First-principles data

Q: What does r2SCAN0 give for Cs15Ca16CrI16Br32 (Cm)?
A: The formation energy is -2.16 eV/atom.

Q: What does r²SCAN give for Hf2ZrTa2Fe2Os5Ir3Al5 (C2)?
A: The formation energy is -0.69 eV/atom.

Task: estimate the r2SCAN+rVV10 result for francium oxide (Fm-3m).
Answer: formation energy -0.99 eV/atom

Q: What does r²SCAN give for W12FeAl (Cmmm)?
A: The formation energy is 0.02 eV/atom.

Task: estimate the r²SCAN result for SnB3O6 (R3).
Answer: formation energy -2.29 eV/atom

Task: estimate the r²SCAN result for TlCoRhO4 (Pmmn).
Answer: formation energy -1.02 eV/atom

Task: estimate the r2SCAN+rVV10 result for YAl3Te6 (P-31c).
Answer: formation energy -0.79 eV/atom

Q: What does PBEsol give for PdPt3Hg4 (P4/mmm)?
A: The formation energy is -0.09 eV/atom.